Computed values

DFT-r2SCAN predicts that monoclinic (P21/c) Hf0.5Zr0.5O2 with Ge on 6.25% of the cation sites and uncompensated vacancies on 1.56% of the O sites (stress-free, one quasi-random Hf15Zr15Ge2O63 cell) (remark: not checked against measurements) has an energy difference from the polar Pca2_1 phase, E − E(Pca2_1) of -47.3 meV per formula unit.
r²SCAN+rVV10 gives a C atom (bonded to 3 H and N; one of 2 alike) of intact adsorbed SiMe3(NMe2) on adsorbate-free Rh(111) (adsorbed at a surface density of 1.01 × 10¹⁴ per cm²) a min. C-H bond distance of 1.09 Å, a longest C–H bond of 1.10 Å, an interatomic distance between bonded C and N atoms of 1.48 Å and a height relative to the topmost heavy atom of the surface before adsorption of 2.8 Å.